DFT results

With DFT-r2SCAN, we obtain for Tb2S3 (space group Pnma) a maximum polar LO phonon wavenumber of 347 1/cm. With DFT-r2SCAN, we obtain for La₃TeO₉B (space group P6₃, no. 173) a maximum polar LO phonon wavenumber of 1336 1/cm. Calculations on Au3TaTe4 (space group P-43m) with r²SCAN and r²SCAN+rVV10 yield a maximum polar LO phonon wavenumber of 191 1/cm. Calculations on Ba₂NH (space group R3̄m, no. 166) with DFT-r2SCAN yield a maximum polar LO phonon wavenumber of 800 1/cm.